{"formula": "Mg-Ir-Zn compound MgIr₂Zn₆", "sg": "#166", "case": "193Ir Mössbauer resonance", "xc": "r2SCAN", "Ir Mössbauer ΔEQ [mm/s]": -1.24, "EFG Vzz (Ir) [×10²¹ V/m²]": -8.03, "asymmetry parameter of the electric field gradient at Ir": 0.00}
{"formula": "La₂Nb₂Ge₂N", "sg": "#139", "xc": "r2SCAN", "energy above hull (E_hull) [meV/atom]": 29, "cohesive energy of the solid [eV atom⁻¹]": 5.71, "DOS at the Fermi level [per eV per atom]": 0.53, "bare linear specific-heat coefficient γb [mJ/(mol K²)]": 8.75}
{"formula": "Pt2AgB", "sg": "R-3m", "xc": "r2SCAN", "EFG Vzz (Pt) [×10²¹ V/m²]": -3.86, "asymmetry parameter of the electric field gradient at Pt": 0.00}
{"formula": "GeAs₄Te₇", "sg": "#164", "xc": "r2SCAN+SOC", "remark": "The undoped crystal's own electrons and holes change the coefficient by 10 μV/K or more up to 10¹⁸ per cm³ at 300 K, up to 10¹⁹ at 600 K and up to 10²⁰ at 900 K, and the second set's often at heavier doping and lower temperature too. Those values, of which some even have their sign reversed, hang on the gap, and on giving electrons and holes the same relaxation time. r2SCAN usually makes a gap too narrow", "Seebeck tensor component Saa at 300 K without doping [μV K⁻¹]": -8, "Seebeck tensor component Saa at 600 K without doping [μV K⁻¹]": -14, "Seebeck tensor component Saa at 900 K without doping [μV K⁻¹]": -34, "Seebeck coefficient along c at zero doping and T = 300 K [μV K⁻¹]": 443, "Seebeck coefficient along c at zero doping and T = 600 K [μV K⁻¹]": 223}
{"formula": "Ni9RuGa2", "sg": "P4/mmm", "xc": "r2SCAN", "quadratic spin-wave dispersion coefficient [meV Å²]": 854, "micromagnetic exchange stiffness [pJ/m]": 15}
{"formula": "CuS₂(100)/SrBi₂Ta₂O₉(100) junction", "xc": "r2SCAN+rVV10", "dipole-induced potential shift at the interface [eV]": 2.14}
{"formula": "monolayer Bi2Se3 on Cu3Au(111)", "xc": "r2SCAN+rVV10 with HSE06 band edges", "remark": "this method failed a lab check: a barrier's change between two contacts, against spectra", "n-type Schottky barrier height [eV]": -0.96}
{"formula": "Ta-Mn-Co compound Ta₆Mn₅Co", "sg": "#71", "xc": "r2SCAN+SOC", "MAE density [MJ/m³]": 0.015, "magnetocrystalline anisotropy energy [meV per magnetic atom]": 0.016}
{"formula": "NiPd6Cu", "sg": "P4/mmm", "xc": "r2SCAN", "formation energy from the elements [eV atom⁻¹]": -0.02}
{"formula": "EuMn2O3", "sg": "P-3m1", "xc": "r2SCAN+U", "Néel temperature TN [K]": 155, "mean-field critical temperature [K]": 207, "paramagnetic Curie temperature θp [K]": -92, "energy span of the magnon dispersion [meV]": 23, "maximum magnon velocity [km/s]": 4.1}
{"formula": "K₂CN₂ (dipotassium cyanamide)", "sg": "#12", "case": "calculated at 300 K", "xc": "r2SCAN", "κph ∥ a [W m-1 K-1]": 3.4, "κ_lat (b axis) [W m-1 K-1]": 3.0, "κ_lat (c axis) [W m-1 K-1]": 3.6}
{"formula": "La₆CSb₂", "sg": "#225", "xc": "r2SCAN+rVV10", "shortest La–C distance [Å]": 2.51, "shortest La–Sb distance [Å]": 3.57}
{"formula": "Mn4Fe2Ga3", "sg": "P-3m1", "xc": "r2SCAN+SOC", "Fe orbital moment for magnetization along the c axis [μB]": 0.050, "orbital magnetic moment of iron with spins along the a axis [μB]": 0.046}
{"formula": "SrFeAuP (strontium iron gold phosphide)", "sg": "#129", "xc": "r2SCAN", "EFG Vzz (Au) [×10²¹ V/m²]": 42.7, "asymmetry parameter of the electric field gradient at Au": 0.07, "size of the Au NMR quadrupolar coupling CQ [MHz]": 565, "frequency of the uppermost Au NQR line [MHz]": 283, "asymmetry parameter of the electric field gradient at P": 0.18}
{"formula": "Sr-Ir-In compound SrIrIn", "sg": "#12", "xc": "r2SCAN", "size of the Ir NMR quadrupolar coupling CQ [MHz]": 102, "frequency of the uppermost Ir NQR line [MHz]": 51.8}
{"formula": "Li7TaO6", "sg": "R3", "case": "W on Ta's site", "xc": "r2SCAN with HSE06 band edges", "E_ZPL (hole capture, initial charge 0) [eV]": 4.02}
{"formula": "Sb₄SiTe₇", "sg": "#164", "xc": "HSE06+SOC", "intrinsic σ/τ at 900 K [×10¹⁸ per Ω m s]": 2.6}
{"formula": "CaBi2F12", "sg": "P-1", "case": "holes", "xc": "r2SCAN+SOC", "remark": "The holes are so heavy that they may hop rather than move in bands, which the calculation assumes", "(S²σ/τ)_max at T = 300 K [×10¹⁰ W/(m K² s)]": 5.5, "(S²σ/τ)_max at T = 600 K [×10¹⁰ W/(m K² s)]": 5.3, "(S²σ/τ)_max at T = 900 K [×10¹⁰ W/(m K² s)]": 4.8}
{"formula": "Mo-Cr-Ir compound MoCr₂Ir₅", "sg": "#42", "xc": "r2SCAN+SOC", "MAE density [MJ/m³]": 0.20, "magnetocrystalline anisotropy energy [meV per magnetic atom]": 0.071}
{"formula": "Sr₂RhSbO₆", "sg": "#14", "case": "tungsten substituting for antimony (W(Sb))", "xc": "r2SCAN with HSE06 band edges", "remark": "further charges may be stable", "transition level ε(+/0) measured from the VBM [eV]": 1.93, "transition level ε(+/0) measured down from the CBM [eV]": 0.10}
{"formula": "Nb2FeP", "sg": "P21/m", "xc": "r2SCAN+SOC", "MAE density [MJ/m³]": 0.37, "magnetocrystalline anisotropy energy [meV per magnetic atom]": 0.14}
{"formula": "AgPSe", "sg": "#62", "xc": "r2SCAN+SOC", "remark": "The undoped crystal's own electrons and holes change the coefficient by 10 μV/K or more up to 10²⁰ per cm³ at 300 K, up to 10²⁰ at 600 K and up to 10²¹ at 900 K, and the second set's often at heavier doping and lower temperature too. Those values, of which some even have their sign reversed, hang on the overlap, and on giving electrons and holes the same relaxation time. r2SCAN can close a real gap", "Seebeck coefficient along c at zero doping and T = 300 K [μV K⁻¹]": 9}
{"formula": "Ti-Mn-Fe compound TiMnFe₂", "sg": "#123", "xc": "r2SCAN+SOC", "MAE density [MJ/m³]": 0.56, "magnetocrystalline anisotropy energy [meV per magnetic atom]": 0.061, "magnetocrystalline anisotropy field μ₀H_A [T]": 0.95, "magnetic hardness parameter κ": 0.57, "theoretical maximum energy product [kJ/m³]": 435}
{"formula": "Hf₂N₂S", "sg": "#71", "case": "free carriers (electrons)", "xc": "HSE06+SOC", "peak thermoelectric power factor per relaxation time at 300 K for a thermopower magnitude of 100 μV/K or more [×10¹⁰ W/(m K² s)]": 13}
{"formula": "Y₃Au₂Zn₂Si₄ (yttrium gold zinc silicide)", "sg": "#71", "xc": "r2SCAN", "EFG Vzz (Au) [×10²¹ V/m²]": -9.71, "asymmetry parameter of the electric field gradient at Au": 0.37, "size of the Au NMR quadrupolar coupling CQ [MHz]": 128, "frequency of the uppermost Au NQR line [MHz]": 65.7}
{"formula": "Sr₂MgSbAs", "sg": "#36", "xc": "HSE06+SOC", "Seebeck coefficient S of the undoped material at 600 K [μV K⁻¹]": -401}
{"formula": "LaNbSi", "sg": "P4/nmm", "xc": "r2SCAN", "theoretical band gap [eV]": 0.00}
{"formula": "LiTlS", "sg": "P4/nmm", "case": "N on S's site", "xc": "r2SCAN+rVV10 with HSE06 band edges", "emission FWHM at 300 K for electron capture in charge state 0 [eV]": 0.38}
{"formula": "half-Heusler MnNiSb", "sg": "#216", "xc": "revTPSS", "a-axis lattice constant [Å]": 5.824, "expt.": "a = 5.909 Å (C1_b half-Heusler, 298 K)"}
{"formula": "a-ScO₁.₀₉N₀.₂₇/3C-SiC heterojunction", "xc": "r2SCAN with hybrid band edges", "remark": "a learned potential made the glass; this method failed its lab check", "valence band offset (barrier for holes) [eV]": 0.131}
{"formula": "La₅O₂NS₄", "sg": "#12", "case": "nitrogen-site vacancy (V(N))", "xc": "r2SCAN with HSE06 band edges", "remark": "further charges may be stable", "transition level ε(2+/+) measured down from the CBM [eV]": 0.36}
{"formula": "Cu2MnSnTe4", "sg": "I-42m", "xc": "r2SCAN+SOC", "Mn orbital moment for magnetization along [0 −0.18 1] [μB]": 0.027, "orbital magnetic moment of manganese with spins along the a axis [μB]": 0.023}